DFT results

We ran DFT (PBEsol) on La5P4Sb (C2/m) (-0.5% equibiaxial strain in (001)) and found that its strain energy Es is 0.669 meV atom⁻¹ and its mean biaxial stress (tension positive) is -0.703 GPa. We ran PET-OMat-S (machine-learned potential) on Pb6STe5 (C2/m) ((010) biaxial strain, ε∥ = +2%, ε⊥ = 0) and found that its strain energy Es is 7.307 meV atom⁻¹ and its mean biaxial stress (tension positive) is 1.659 GPa. We ran GFN1-xTB (tight binding) on Sn2Ge13Si (P3m1) (+1.8% shear strain between [0001] and [11-20]) and found that its strain energy Es is 0.625 meV atom⁻¹ and its shear stress component is 0.443 GPa. When CoNiV2Sb4 (P-3m1) ((0001) biaxial strain, ε∥ = +1.5%, ε⊥ = 0) is calculated with PET-OMAD-S (machine-learned potential), the strain energy Es is 6.166 meV atom⁻¹ and the mean biaxial stress (tension positive) is 3.602 GPa. We ran DFT (PBEsol) on NaScS2 (R-3m) (uniaxial strain ε = -1.5% along [11-20]) and found that its strain energy Es is 1.579 meV atom⁻¹ and its uniaxial stress (tension positive) is -1.617 GPa. We ran r2SCAN meta-GGA on 3R-silver gallate (ε = +1.6% along [0001], all other strain components zero) and found that its strain energy Es is 3.981 meV atom⁻¹ and its uniaxial stress (tension positive) is 6.742 GPa. We ran DFT (PBEsol) on CdHgZn2Te4 (Cm) (+1% equibiaxial strain in (001)) and found that its strain energy Es is 0.955 meV atom⁻¹ and its mean biaxial stress (tension positive) is 0.606 GPa. We ran PET-OMAD-S (machine-learned potential) on Sr4MgZnSb4 (Cm) (+1.5% biaxial strain in the (001) plane, other dimensions held) and found that its strain energy Es is 4.091 meV atom⁻¹ and its mean biaxial stress (tension positive) is 1.320 GPa.